DFT results

Formula & Space group & experimental value & Method & Remark & Result \\
\hline
ScCo₂Sr₂N₃ & Cmcm, no. 63 & - & r²SCAN & the magnetic order is undecided & highest magnetic moment on any atom 1.70 μB; saturation magnetisation μ_0M_s 0.00 T; modulus of the electron spin polarization P(E_F) 0.00 %; energy of the lowest non-ferromagnetic order relative to the ferromagnetic state -215 meV per magnetic atom \\
Ni7O8 & C2/m & - & r2SCAN+U & - & highest magnetic moment on any atom 1.66 μB; saturation magnetisation μ_0M_s 0.00 T; energy of the lowest non-ferromagnetic order relative to the ferromagnetic state -50.6 meV per magnetic atom \\
NbGaCoO₆ & P4₂nm, no. 102 & - & r2SCAN+U & - & highest magnetic moment on any atom 0.93 μB; saturation magnetisation μ_0M_s 0.00 T; energy of the lowest non-ferromagnetic order relative to the ferromagnetic state -6 meV per magnetic atom \\
Ti5FeSb3 & P63/mcm & - & r²SCAN & - & highest magnetic moment on any atom 2.51 μB; saturation magnetisation μ_0M_s 0.09 T; modulus of the electron spin polarization P(E_F) 35 %; energy of the lowest non-ferromagnetic order relative to the ferromagnetic state 20.8 meV per magnetic atom \\
Co₃ThY & Immm, no. 71 & - & r²SCAN & - & highest magnetic moment on any atom 1.48 μB; saturation magnetisation μ_0M_s 0.35 T; modulus of the electron spin polarization P(E_F) 28 %; energy of the lowest non-ferromagnetic order relative to the ferromagnetic state 9 meV per magnetic atom \\
Mo₃N₄ & P2₁/c, no. 14 & - & r²SCAN & - & highest magnetic moment on any atom 0.81 μB; saturation magnetisation μ_0M_s 0.00 T; modulus of the electron spin polarization P(E_F) 0.00 %; energy of the lowest non-ferromagnetic order relative to the ferromagnetic state -66 meV per magnetic atom \\
Co₃Ta₂Ge & P6₃/mmc, no. 194 & - & r²SCAN & - & highest magnetic moment on any atom 1.05 μB; saturation magnetisation μ_0M_s 0.00 T; modulus of the electron spin polarization P(E_F) 0.00 %; energy of the lowest non-ferromagnetic order relative to the ferromagnetic state -7 meV per magnetic atom \\
GaCuFe & Cmcm, no. 63 & - & r²SCAN & - & highest magnetic moment on any atom 2.82 μB; saturation magnetisation μ_0M_s 0.00 T; modulus of the electron spin polarization P(E_F) 0.00 %; energy of the lowest non-ferromagnetic order relative to the ferromagnetic state -66 meV per magnetic atom \\
VFeO₃ & P1̄, no. 2 & VFeO3 (phase not stated): saturation moment per atom = 0.03 μB (4.2 K, at 11 kG, weak net moment, vibrating coil magnetometer) & r2SCAN+U & - & highest magnetic moment on any atom 3.70 μB; saturation magnetisation μ_0M_s 0.00 T; energy of the lowest non-ferromagnetic order relative to the ferromagnetic state -152 meV per magnetic atom \\
spinel magnesium thiochromite & - & - & r²SCAN & - & highest magnetic moment on any atom 2.80 μB; saturation magnetisation μ_0M_s 0.53 T; energy of the lowest non-ferromagnetic order relative to the ferromagnetic state 9 meV per magnetic atom \\
RuAlO₄ & P2/c, no. 13 & - & r²SCAN & - & highest magnetic moment on any atom 1.43 μB; saturation magnetisation μ_0M_s 0.00 T; energy of the lowest non-ferromagnetic order relative to the ferromagnetic state -57 meV per magnetic atom \\
GaZnMn₆Nb₆Si₄ & P3, no. 143 & - & r²SCAN & - & highest magnetic moment on any atom 3.31 μB; saturation magnetisation μ_0M_s 0.74 T; modulus of the electron spin polarization P(E_F) 41 %; energy of the lowest non-ferromagnetic order relative to the ferromagnetic state 32 meV per magnetic atom \\
iron(II,III) oxide & Pmma, no. 51 & Fe3O4 (Fd-3m): ordered moment = 3.6 μB (single crystal, for Fe, 298 K, B (octahedral) site, possibly 1.2% Ti, room temperature uncertain); Fe3O4 (spinel, Fd-3m): saturation magnetisation = 0.599 T (300 K) & r2SCANh & - & highest magnetic moment on any atom 3.76 μB; saturation magnetisation μ_0M_s 0.62 T; energy of the lowest non-ferromagnetic order relative to the ferromagnetic state -176 meV per magnetic atom \\
FeMnSe₂I & I4̄2d, no. 122 & - & r2SCAN+rVV10 & - & highest magnetic moment on any atom 4.21 μB; saturation magnetisation μ_0M_s 0.00 T; energy of the lowest non-ferromagnetic order relative to the ferromagnetic state -315 meV per magnetic atom \\
MgSc₃Si & Cmcm, no. 63 & - & r²SCAN & - & highest magnetic moment on any atom 0.46 μB; saturation magnetisation μ_0M_s 0.18 T; modulus of the electron spin polarization P(E_F) 5 %; energy of the lowest non-ferromagnetic order relative to the ferromagnetic state 5 meV per magnetic atom \\
FeZn₃O₄ & C222, no. 21 & - & r2SCAN+U & - & highest magnetic moment on any atom 3.38 μB; saturation magnetisation μ_0M_s 0.00 T; modulus of the electron spin polarization P(E_F) 0.00 %; energy of the lowest non-ferromagnetic order relative to the ferromagnetic state -32 meV per magnetic atom \\